First-principles data

According to HISS, C on O's site with added H near the interface of amorphous Al2O3 on bixbyite In2O3(001) (2.5 Å into the bixbyite In2O3 from interface 1) (remark: one site in one model; a metastable level in HSE06; includes a wider rearrangement of the stack; the same calculation in HSE06 missed its lab check) has a +2/+1 thermodynamic transition level with respect to the VBM of bixbyite In$_2$O$_3$ of 2.88 eV and a +1/0 thermodynamic transition level with respect to the VBM of bixbyite In$_2$O$_3$ of 3.47 eV.